Computed values

According to rVV10, TaWSSe3 (P3m1) has a softest optical mode frequency at q = 0 (negative if unstable) of 19.08 1/cm.